Simulation summary

[GGA-PBEsol] AlBN2 (P3m1), (11-20)-oriented surface, film 5.7 angstroms in thickness: mean nearest-neighbour distance = 1.548 angstrom, slab thickness between the outermost nuclei = 4.666 angstrom, minimum atomic pair distance r_min = 1.448 angstrom
[r2SCAN meta-GGA] Na2CdSiO4 (C2221), In_{Si} defect, on 1 of 4 sublattice sites (remark: doubtful): substitutional energy = 7.81 eV
[LAK] SnF2 (Fm-3m), (111)-oriented surface, film 13.4 angstroms in thickness (remark: doubtful: it includes the strain energy of another functional's geometry): surface energy per unit area = -0.01 J m-2
[DFT-LDA] HfSn2GeO8 (P2/m) (remark: doubtful: it includes the strain energy of another functional's geometry): mixing enthalpy with respect to P2/m HfSn3O8 and P2/m HfGe3O8 = 15.89 meV per atom
[GGA-PBE] YSc4AlN6 (Pm): formation energy from the elements = -1.66 eV/atom
[GGA-PBEsol] LiScS2 (R-3m), O substituting for S, 1 in 26: a-axis length = 3.630 angstrom, unit-cell edge length c = 18.04 angstrom, average of the 6 shortest interatomic distances from the doping site = 2.583 angstrom, ΔV_atom/V_atom = -0.689 %
[HSEsol] TiSiO4 (Cmmm), (100)-oriented surface, film 12.6 angstroms in thickness: electron affinity (EA) = 5.98 eV
[GGA-PBEsol] Si2GeO6 (C222) (remark: doubtful: the cell and its end members may not have kept one structure): mixing enthalpy with respect to P6422 SiO2 and P6422 GeO2 = 3.100 meV per atom
[PET-MAD-S 1.6 (machine-learned potential)] In4Al4P4SbAs3 (R3m): c44 = 27.98 GPa, Γ-point frequency of the computational cell's topmost phonon branch = 405.7 cm⁻¹, mixing enthalpy with respect to R3m InAlPAs and R3m InAlPSb = 7.195 meV per atom
[GGA-PBEsol] ordered Ta0.5Nb0.5Al3 (P4/mmm), neutral V_{Al} defect (next to 8 Al, 2 Nb and 2 Ta), calculated in a cell of 32 atoms: DOS within ~0.4 eV of EF = 0.323 states/eV per atom
[vdW-DF2] ZrV2N3 (P-3m1), (10-10) surface, 10.5 Å film: calculated band-gap energy = 0.00 eV
[WC] InGa3Al2N6 (Cm), neutral N vacancy (next to 1 Al, 1 Ga and 2 In), 36-atom cell, from the pure elements (remark: doubtful: it includes the strain energy of another functional's geometry): energy of formation = 2.56 eV
[PW91] ordered GaTe0.5S0.5, atomically thin sheet: ΔE_mix vs. isostructural 2D GaS and 2D GaTe = 28.99 meV per atom
[PBEsol+D3] orthorhombic MgSiN2, (100)-oriented surface, film 5.3 angstroms in thickness (remark: doubtful: it includes the strain energy of another functional's geometry): surface energy per unit area = 2.30 J m-2
[GGA-PBE] LaSb2 (Cmce), (110)-oriented surface, film 4.5 angstroms in thickness: workfunction = 4.21 eV
[PET-OMat-S (machine-learned potential)] FePd (R-3m), (11-20)-oriented surface, film 4.0 angstroms in thickness: surface energy per unit area = 1.73 J m-2